- CaCl2 in #225, (311) face, 10.0 Å film: r2SCAN ionization potential 8.34 eV
- Cr2PAs in #31: PBE density of states within about 0.2 eV of the Fermi level 0.922 states/eV per atom